Simulation summary

Calculations on Tl4C2Se5S (space group P1) with HSE06 hybrid DFT (remark: doubtful: it includes the strain energy of another functional's geometry) yield a mixing enthalpy with respect to C2/c Tl2CS3 and C2/c Tl2CSe3 of -2.082 meV per atom.